compound	space group	functional	reflectivity for light of wavelength 450 nm [%]	reflectivity for light of wavelength 550 nm [%]	reflectivity for light of wavelength 633 nm [%]	reflectivity for light of wavelength 650 nm [%]
RbCd2F6	P-31m	r2SCAN	0.0	45	40	41
LaZr4Se8	R-3m	r2SCAN+rVV10	30	42	33	31